compound & space group & case & theory & remark & initial-state N 1s BE shift vs. pristine bulk (one atom, 1.3 Å from defect center) [eV] & initial-state Si 2p BE shift vs. pristine bulk (one atom, 2.3 Å from defect center) [eV] & initial-state N 1s BE shift vs. pristine bulk (one atom, 2.6 Å from defect center) [eV] & initial-state N 1s core-level binding-energy shift relative to the perfect crystal (single atom 2.7 Å from the defect center, lower value of the 2 inequivalent sites at that distance) [eV] & N 1s BE shift vs. defect-free bulk in the initial-state approximation (single atom 2.7 Å from the defect centre, higher-valued of 2 environments at this distance) [eV] & initial-state Si 2p BE shift vs. pristine bulk (one atom, 2.9 Å from defect center) [eV] \\
\hline
beta-Si$_{3}$N$_{4}$ & P6$_{3}$/m & Hf$_{Si}$-Hf$_{Si}$ complex, charge -2 & DFT (r2SCAN) & such values missed their lab check & -2.46 & -1.90 & -2.47 & -1.93 & -1.53 & -1.54 \\